First-principles data

When the Fe_Ga-Be_Ga associate in wurtzite gallium nitride (space group P63mc) (charge -1, spin 5/2, about C1 symmetry, nucleus: N with 3 Ga at 1.94 to 1.95 Å and 1 Fe at 1.98 Å, 1.98 Å from the atom with the most spin) is calculated with HSE06, the isotropic ¹⁴N hyperfine coupling a is 5.10 MHz, the axial ¹⁴N hyperfine coupling b (A∥ = a + 2b) is 0.96 MHz, the quadrupole coupling eQVzz/h of ¹⁴N is -0.81 MHz, the field-gradient asymmetry η is 0.08, the net spin on the atom (in its Voronoi cell) is 0.158 electrons and the net s spin on the atom (in its PAW sphere) is 0.010 electrons.
We ran DD-PBE0 on HSE06 geometries on the V_B-Si_B associate in hexagonal boron nitride (at the measured lattice, charge -3, spin 1/2, about C1 symmetry, nucleus: N with 3 B at 1.44 to 1.47 Å, 3.27 Å from the atom with the most spin) and found that its isotropic ¹⁴N hyperfine coupling a is 6.16 MHz, its axial ¹⁴N hyperfine coupling b (A∥ = a + 2b) is 1.30 MHz, its quadrupole coupling eQVzz/h of ¹⁴N is -0.19 MHz and its net spin on the atom (in its Voronoi cell) is 0.032 electrons.
We ran r2SCAN on HSE06 geometries on the V_N-Sc_Al associate in w-aluminum nitride (charge -2, spin 1/2, about C1 symmetry, nucleus: N with 4 Al at 1.85 to 1.98 Å, 3.55 Å from the atom with the most spin) (remark: in a test radical the isotropic part was over 25% off the all-electron value) and found that its isotropic ¹⁴N hyperfine coupling a is 24.8 MHz and its axial ¹⁴N hyperfine coupling b (A∥ = a + 2b) is 2.18 MHz.
We ran DD-PBE0 on HSE06 geometries on the Hf_Si-C_Si associate in beta-silicon nitride (space group P63/m) (charge -3, spin 1/2, about C1 symmetry, nucleus: N with 3 Si at 1.69 to 1.81 Å, 2.67 Å from the atom with the most spin) and found that its isotropic ¹⁴N hyperfine coupling a is 13.6 MHz, its axial ¹⁴N hyperfine coupling b (A∥ = a + 2b) is 1.37 MHz, its quadrupole coupling eQVzz/h of ¹⁴N is -2.21 MHz and its net spin on the atom (in its Voronoi cell) is 0.030 electrons.